Computed values

At the r2SCAN+D3 level, holmium tritelluride in Cmcm shows a bulk elastic modulus of 47 GPa.
According to r2SCAN, intermetallic TiPd5 in Cmmm has a net spin moment of 0.00 μB per atom.